Calculated properties

fluorinated bixbyite In2O3(111) with 3.4 F/nm², ligand transfer F* + Zn(CH3)2 → CH3* + ZnF(CH3), which hands CH3 to a top In atom (originally bonded to 3 O and 3 F), surface unit cell of 1.78 nm² by r2SCAN+rVV10 => interatomic C-In distance in the activated complex (bond made by the reaction) 2.30 Å, interatomic Zn-F distance in the activated complex (bond made by the reaction) 2.00 Å, r(Zn-C) at the TS, bond broken 2.15 Å, r(F-In) at the TS, bond broken 2.71 Å, lower bound on the imaginary frequency of the transition state 43 cm-1